α-samarium (space group R-3m) was studied in vdW-DF2 (remark: 4f moments left out), where its spin magnetic moment of Sm equals 0.00 μB. Experimentally, Sm (R-3m) has an ordered moment of 0.1 μB (rhombohedral, for Sm). Within LDA+U, B1 samarium monotelluride (4f in valence) is found to have a spin magnetic moment of Sm of 5.87 μB.